Calculations on the v_Ni⁰ defect in CaF2-type NiSi₂ (Si-rich environment, 24 atoms per supercell) with DFT (PBEsol) yield an energy of formation of 1.08 eV.
Calculations on a neutral W vacancy in WTaN2 (P-6m2) (36-atom cell, from the pure elements) with DFT (PBEsol) yield an energy of formation of -1.88 eV.
With MACE-MPA-0 (machine-learned potential), we obtain for the v_Zn⁰ defect in orthorhombic ordered Mg₀.₇₅Zn₀.₂₅O (Cmmm, orthorhombic) (32-atom host supercell, chemical potentials taken from the elemental phases) an energy of formation of 3.64 eV.
Calculations on the Sᵢ⁰ defect in trigonal ordered MoS₀.₇₅Se₁.₂₅ (P3m1, trigonal) (36-atom host supercell, chemical potentials taken from the elemental phases) with PET-OMAD-S (machine-learned potential) (remark: doubtful: it includes the strain energy of another functional's geometry) yield an energy of formation of 1.07 eV.
Calculations on the Au_Ag⁰ defect in orthorhombic AgAuO (Cmme, orthorhombic) (24-atom host supercell, chemical potentials taken from the elemental phases) with DFT (PBE) (remark: doubtful: it includes the strain energy of another functional's geometry) yield an energy of formation of 0.46 eV.
With DFT (PBEsol), we obtain for the v_P⁰ defect (next to 4 Nb and 2 Ta) in orthorhombic ordered Ta₀.₅Nb₀.₅P (Imm2, orthorhombic) (biaxial ε∥ = -2% on (001) ≡ {001}_tet, 36 atoms/cell, μi from the pure elements) (remark: doubtful: it includes the strain energy of another functional's geometry) an energy of formation of 4.44 eV.
With DFT (PBE), we obtain for the v_Ge⁰ defect (4-fold site) in gamma-Ge₃N₄ (Ge-rich environment, 28 atoms per supercell) an energy of formation of 7.49 eV.
Calculations on the v_Ta⁰ defect (next to 8 Ta) in cubic ordered Ta₀.₇₅Nb₀.₂₅ (Fm-3m, cubic) (Nb-rich environment, 32 atoms per supercell) with DFT (PBEsol) yield an energy of formation of 3.11 eV.
With MACE-MPA-0+D3(BJ) (machine-learned potential), we obtain for the Hf_Zr⁰ defect in trigonal Hf₂ZrSe₆ (P-3m1, trigonal) (36-atom host supercell, chemical potentials taken from the elemental phases) an energy of formation of -0.08 eV.
Calculations on the v_S⁰ defect (site 3 of 5) in monoclinic ordered W₀.₂₅Mo₀.₇₅S₁.₂₅Se₀.₇₅ (Pm, monoclinic) (24-atom host supercell, chemical potentials taken from the elemental phases) with r2SCAN+rVV10 (remark: doubtful: it includes the strain energy of another functional's geometry) yield an energy of formation of 3.34 eV.
Calculations on the v_Sn⁰ defect in cubic LuNi₄Sn (F-43m, cubic) (24-atom host supercell, chemical potentials taken from the elemental phases) with DFT (PBE) yield an energy of formation of 1.38 eV.
With DFT (PBEsol), we obtain for the v_P⁰ defect (site 1 of 5) in monoclinic ordered Ga₀.₄Al₀.₆P (Cm, monoclinic) (30-atom host supercell, chemical potentials taken from the elemental phases) an energy of formation of 3.74 eV.
With rev-vdW-DF2, we obtain for a neutral Cr vacancy (site 1 of 2) in CrCl3 (P3212) (24-atom cell, Cl-rich) an energy of formation of 0.65 eV.
Calculations on the v_O⁰ defect (site 1 of 6) in orthorhombic ordered Hf₀.₇₅Zr₀.₂₅O₂ (Amm2, orthorhombic) (24-atom host supercell, chemical potentials taken from the elemental phases) with SevenNet-l3i5 (machine-learned potential) yield an energy of formation of 6.06 eV.
With PET-OMat-S (machine-learned potential), we obtain for the Mo_Nb⁰ defect in hexagonal NbMoN₂ (P-6m2, hexagonal) (36-atom host supercell, chemical potentials taken from the elemental phases) an energy of formation of 1.37 eV.
Calculations on a neutral Mo-on-W antisite in WMoSe2Te2 (P-6m2) (under -0.75% of biaxial strain in the (0001) plane (on the ordered crystal's own axes), 24-atom cell, from the pure elements) with DFT-LDA (remark: doubtful: it includes the strain energy of another functional's geometry) yield an energy of formation of -0.61 eV.